Simulation summary

Compound	Method	Remark	Total dielectric constant (electronic + ionic)
glassy Ge-Te-Se (30 at.% Te and 29 at.% Se, balance Ge)	DFT-r2SCAN	a learned potential made the glass	21.8
amorphous Si69P16B15 oxide	DFT-r2SCAN	a learned potential made the glass	3.91
glassy hafnium yttrium aluminum oxide (Hf0.45Y0.3Al0.25O1.725)	DFT-r2SCAN	a learned potential made the glass	18.3
amorphous Hf59Si22Al19 oxynitride with 26% N	DFT-r2SCAN	a learned potential made the glass	16.1
glassy aluminum calcium boron silicon oxide (Al0.46Ca0.25B0.19Si0.1O1.425)	DFT-r2SCAN	a learned potential made the glass	8.77
glassy Zr-Hf-Ge-O (cation ratio Zr:Hf:Ge = 65:27:8)	DFT-r2SCAN	a learned potential made the glass	21.7
glassy hafnium aluminum titanium oxide (Hf0.51Al0.26Ti0.23O1.87)	DFT-r2SCAN	a learned potential made the glass	17.9
glassy hafnium yttrium oxide (Hf0.78Y0.22O1.89)	DFT-r2SCAN	a learned potential made the glass	18.2
glassy SiAlON (35.3 at.% Si, 7.2 at.% Al, 9.8 at.% O and 47.7 at.% N)	DFT-r2SCAN	a learned potential made the glass	8.25
glassy In-Al-O (cation ratio In:Al = 68:32)	DFT-r2SCAN	a learned potential made the glass	13.5
glassy silicon boron oxide (Si0.81B0.19O1.905)	DFT-r2SCAN	a learned potential made the glass	3.59
glassy hafnium lanthanum oxide (Hf0.88La0.12O1.94)	DFT-r2SCAN	a learned potential made the glass	19.3
amorphous Y55Hf45 oxide	DFT-r2SCAN	a learned potential made the glass	18.7
glassy zirconium silicon tantalum oxide (Zr0.55Si0.36Ta0.09O2.045)	DFT-r2SCAN	a learned potential made the glass	12.7
glassy Te-Si-Ge (18 at.% Si and 17 at.% Ge, balance Te)	DFT-r2SCAN	a learned potential made the glass	15.5
glassy niobium tantalum titanium oxide (Nb0.6Ta0.21Ti0.19O2.405)	DFT-r2SCAN	a learned potential made the glass	21.8
glassy SiMgON (38.3 at.% Si, 3.8 at.% Mg, 13.3 at.% O and 44.6 at.% N)	DFT-r2SCAN	a learned potential made the glass	8.05
amorphous La94Zr6 oxide	DFT-r2SCAN	a learned potential made the glass	25.7
glassy tin silicon zinc gallium oxide (Sn0.51Si0.26Zn0.12Ga0.11O1.825)	DFT-r2SCAN	a learned potential made the glass	10.9
glassy niobium titanium tantalum oxide (Nb0.71Ti0.19Ta0.1O2.405)	DFT-r2SCAN	a learned potential made the glass	27.1
glassy indium zinc tin tungsten oxide (In0.57Zn0.26Sn0.11W0.06O1.515)	DFT-r2SCAN	a learned potential made the glass	15.8
amorphous Hf54Zr27Y10Si9 oxide	DFT-r2SCAN	a learned potential made the glass	18.6
glassy zinc germanium gallium oxide (Zn0.67Ge0.17Ga0.16O1.25)	DFT-r2SCAN	a learned potential made the glass	11.8
glassy titanium barium oxide (Ti0.84Ba0.16O1.84)	DFT-r2SCAN	a learned potential made the glass	24.7
amorphous (La2O3)0.418(HfO2)0.582	DFT-r2SCAN	a learned potential made the glass	23.4
amorphous Ta66Zn17Zr17 oxide	DFT-r2SCAN	a learned potential made the glass	19.5
glassy lanthanum gallium niobium oxide (La0.43Ga0.37Nb0.2O1.7)	DFT-r2SCAN	a learned potential made the glass	18.8
amorphous Si63Al37 oxynitride with 42% N	DFT-r2SCAN	a learned potential made the glass	8.12
glassy silicon calcium sodium magnesium oxide (Si0.5Ca0.31Na0.1Mg0.09O1.45)	DFT-r2SCAN	a learned potential made the glass	8.01
glassy Si-Se-As (32 at.% Se and 20 at.% As, balance Si)	DFT-r2SCAN	a learned potential made the glass	8.92
glassy lanthanum silicon oxide (La0.58Si0.42O1.71)	DFT-r2SCAN	a learned potential made the glass	16.4
glassy zirconium zinc niobium tellurium oxide (Zr0.77Zn0.13Nb0.05Te0.05O1.895)	DFT-r2SCAN	a learned potential made the glass	24.9